First-principles data

compound, space group, system, functional, remark, result
orthorhombic C1 V1, "Cmcm, orthorhombic", keeping the VB lattice, HSE06, without LO-TO splitting, highest-frequency Γ mode without LO–TO splitting 513 cm^-1
tetragonal In1 Y2 Zn1, "P4/mmm, tetragonal", -1.2% [001] uniaxial strain, PBEsol, -, density of states N(E) averaged over approximately EF ± 0.2 eV 0.721 states/eV per atom; average band velocity magnitude at EF 3.069 10⁵ m/s; ΔE vs. the undeformed cell 0.385 meV per atom; uniaxial tensile stress (negative in compression) -0.621 GPa